## TaNb2VN4 in P3m1
DFT-PBEsol results
E_f: -1.30 eV atom⁻¹

## V5Ge in Cmmm
DFT (LDA) results
average volume per atom: 12.7 Å3/atom

## CoPt2Pd in P4/mmm
r2SCAN+SOC results
theoretical E_gap: 0.00 eV

## W3Si4 in I4/mmm, +3.38% shear strain between [110] and [001]
DFT-r2SCAN results
remark: without LO-TO splitting
highest-frequency Γ mode without LO–TO splitting: 445 cm^-1